Cl/WSi2(112) (tetragonal, Si termination, F precoverage 12.1 nm⁻²) (1.24 nm² cell) was studied in rev-vdW-DF2 (remark: this method missed its lab check on clean surfaces; the surface itself rearranges; the layer rearranges into a higher form than its reference, and a lower one may exist; the layer has a lower arrangement that the search missed; the search may have missed a lower arrangement of the layer; may include a further rebuilding of the surface), where its adsorption energy ΔE_ads (exothermic negative) equals -3.07 eV and its change in adsorption energy relative to the clean surface (positive = weaker binding) equals 0.75 eV.
Within LC-ωPBE-D3(BJ)/SMD//B3LYP-D4, the aqueous scission of the silicon–germanium bond in Si(GeH3)2(OH)-GeH3 (a molecular model for SiGe) by HF in the presence of H3O⁺ (3 further explicit waters, etchant at 1 mol/L, its parts already together, associative path) (remark: this method missed its lab check; in ωB97M-V/SMD it lies below a neighboring minimum, so is no barrier from that side) is found to have a Gibbs free energy of TS3 (2 H transfers) relative to the separated reactants at 25 °C of 98.9 kJ/mol.
Within BEEF-vdW on rev-vdW-DF2 geometries, an ordered monolayer of the carboxylic acid C5H10O2 (R-COOH → RCOO* + H*, R = butyl, H* on a surface anion) on bare tetragonal SrTiO3(001), TiO2-ended (3.3 molecules per nm², 1 per cell) (remark: this kind of calculation missed its lab check; such changes were mostly too negative) is found to have a change in work function after coating, taken as the vacuum-level step with band bending neglected of -0.72 eV.
Within rev-vdW-DF2, an ordered monolayer of the silanetriol C8H20O3Si (O-H* + R-Si(OH)3 → O-Si(OH)2R* + H2O, R = octyl) on α-quartz SiO2(10-10) with 7.6 vicinal silanols per nm² (3.82 molecules per nm², 1 per cell) (remark: this kind of calculation missed its lab check; such changes were mostly too negative; the silanes aren't cross-linked) is found to have a change in work function after coating, taken as the vacuum-level step with band bending neglected of -0.34 eV.
Within LAK with a full core hole on r2SCAN geometries, an O atom (neighbours In at 2.09 Å (which has 6 O), In at 2.12 Å (6 O), In at 2.32 Å (6 O), In at 2.33 Å (5 O)) in amorphous mixed oxide of indium, gallium and zinc in the atomic proportions 3:2:1 (defect-free, quenched sample 8, 1 eV broadening, energy scale calibrated to ZnO's measured peak) (remark: such values missed their lab check; a learned potential made the glass) is found to have a rising-edge energy at 0.25 Mb in the O K-edge absorption spectrum of 531.39 eV, an O K-edge absorption centroid position in the 528–548 eV window of 538.12 eV, an oxygen K-edge absorption peak energy (1st of 3 peaks) of 533.3 eV, an O K-edge absorption peak energy (2nd of 3 peaks) of 538.7 eV and a hν at O K-edge XAS peak 3 of 3 of 543.9 eV.
S on O's site next to a vacancy of Ga in β-Ga2O3 [C2/m] (on the Ga site with 4 O neighbours at a mean 1.84 Å and the O site with 3 Ga neighbours at a mean 1.87 Å, net spin 1 μB at charge +2 and 0 μB at charge +1, in a metastable form at charge +1) was studied in HSE06 hybrid DFT (remark: it has rearranged away from the named sites; one charge is never the lowest (negative U); the same atoms are lower as another defect; such barriers missed their lab check, and real ones can be far lower), where its Eb,n (classical, CC diagram, q = +2 before capture) equals 0.01 eV and its Marcus barrier height for electron trapping at the defect with charge +2 equals 0.01 eV.
Experiment gives TiN (Fm-3m) a work function of 3.74 eV (approximate value). Within r2SCAN+rVV10 on rescaled PBEsol geometries, titanium nitride(243) surface [Fm-3m, cubic] (unreconstructed, vicinal to Ti-ended (111), lowest-energy edge termination in PBEsol at midway chemical potentials, whose least coordinated atom is Ti with 3 neighbours, with 1 more N atom per period than the crystal and its terraces would have) (remark: not checked against measurements; run without spin, though a magnetic state lies lower) is found to have a workfunction of 4.12 eV.
Within r2SCAN meta-GGA, interstitial potassium (K_i) diffusion in zinc-blende indium phosphide [F-43m, cubic] (path: the lowest for long-range travel, charge +1) (remark: this method missed its lab check) is found to have a volume of migration, defined as +∂Em/∂p of 6.4 Å3, a strain derivative of the migration barrier for biaxial strain in the (001) plane (tensile positive) of -25 meV/%, a minimum strain derivative of the migration barrier over orientations, uniaxial stress along [110] (tensile strain positive) of -60 meV/% and an upper limit over orientations of the slope of hopping barrier versus tensile strain, uniaxial loading along [110] of 35 meV/%.
Within r2SCAN molecular dynamics, the As recoil in aluminum arsenide [F-43m, cubic] (bonded to 4 Al, 144-atom cell at 0 K, kicked about 3° off [100], 52° from pointing at a bonded neighbour, on a line that passes 1.9 Å from the Al atom 4.3 Å ahead, one trajectory after a recoil of 13.1 eV) is found to have a PKA kinetic energy at t = 62.31 fs of 3.12 eV, a PKA kinetic energy at t = 89.66 fs of 0.88 eV, a PKA kinetic energy at t = 133.49 fs of 0.04 eV, a PKA kinetic energy at t = 201.67 fs of 0.02 eV and a PKA kinetic energy at t = 303.93 fs of 0.19 eV.
Within harmonic transition-state theory on r2SCAN+rVV10//rev-vdW-DF2, the reaction SiCl4* → SiCl3* + Cl* on Ru/Si-terminated CsCl-type RuSi(110) precovered with 12.3 F per nm² (0.97 nm² cell) (remark: the same calculation in rev-vdW-DF2 missed its lab check on clean surfaces' barriers; the layer has a lower arrangement that the search missed; the surface itself rearranges; counts from the reactant's rearranged layer; the top may be too high, as its layer is in a higher form than the reactant's; may include a further rebuilding of the surface; only an estimate, as no saddle converged; DFT didn't follow the whole path) is found to have a common logarithm of the reaction probability per surface collision from the gas phase at 300 °C, layer blocking not included of -28.3.
Within HSE06 hybrid DFT, a V_N–O pair near the Al2O3/Al0.25Ga0.75N(0001) heterointerface (1.5 Å into the Al0.25Ga0.75N from interface 1, the Ga face, (0001), of Al0.25Ga0.75N against Al2O3) (remark: one site in one model) is found to have a total spin magnetic moment (q = -1) of 0.00 μ_B, a shortest bond length of the O atom, to Al, charge state -1 of 1.757 Å and a net atomic charge on the O atom from IAO population analysis, charge state -1 of -0.83 e.
the ionizing electron–Fe(CO)4(PF3) collision in the gas phase that yields the Fe(CO)3(PF3) cation, a neutral CO fragment and 2 free electrons was studied in PBE0-D3(BJ)//ωB97X-D3(BJ) (remark: not checked against measurements; the double hybrid and the other functionals disagree; a ground state's spin is unsure), where its thermochemical onset at 0 K equals 8.98 eV.
Within r2SCAN on HSE06 geometries, the complex formed by aluminum incorporated on the zirconium sublattice and carbon incorporated on the oxygen sublattice in monoclinic zirconia (charge +2, spin 1/2, on the O site with 3 Zr at a mean 2.09 Å, about C1 symmetry, nucleus: Zr with 6 O at 2.02 to 2.29 Å and 1 C at 2.63 Å, 2.63 Å from the atom with the most spin) (remark: the isotropic part is numerically unsure by about 3 MHz; the isotropic part lacks core polarization; in a test radical the isotropic part was over 25% off the all-electron value) is found to have a ⁹¹Zr isotropic hyperfine coupling constant of 7.00 MHz.
Within r2SCAN+rVV10, a short-circuited TiN(111)/Hf0.5Zr0.5O2(001)/TiN(111) capacitor with a polar Pca2_1 film and Ti-terminated electrodes (8 cation planes thick, ordered alloy, rock-salt TiN strained to fit the film, single domain, polarization counted from cubic fluorite, with Sn in place of all the outermost cations at its top interface, polarized toward the top interface) (remark: not checked against measurements) is found to have a mean out-of-plane polar cation–anion displacement δz in the bulk crystal of 0.29 Å.
An O atom (bonded to 1 In and 2 Ga; 3.84 Å from the defect) (the lower in coupling of 2 such) at an O vacancy with one H 2.4 Å away (charge -1; as H on metal; the missing O was bonded to 1 In and 2 Ga; the metals nearest to the vacant site are Ga at 1.3 Å, In at 1.9 Å, Ga at 2.2 Å, Ga at 3.6 Å and In at 3.6 Å) in a-InGaO (In:Ga = 1:1) was studied in HSE06 on r2SCAN geometries (remark: such values missed their lab check; a learned potential made the glass; metals trap two of the electrons, and in HSE06 such forms are almost never as stable as charge +1), where its C_Q(¹⁷O) equals 4.99 MHz.
A Ga atom (bonded to 4 O; 3.63 Å from the defect) at an O vacancy holding two H (charge 0; as two H on metals; the missing O was bonded to 2 Ga and 1 Zn; nearest metals Ga at 1.7 Å, Ga at 2.9 Å, Ga at 3.1 Å, Zn at 3.6 Å and Ga at 3.7 Å) in a-GaZnO (Ga:Zn = 1:1) was studied in HSE06 on r2SCAN geometries (remark: such values missed their lab check; a learned potential made the glass; includes a lasting rearrangement of the glass), where its ⁷¹Ga QCC (C_Q) equals 9.1 MHz.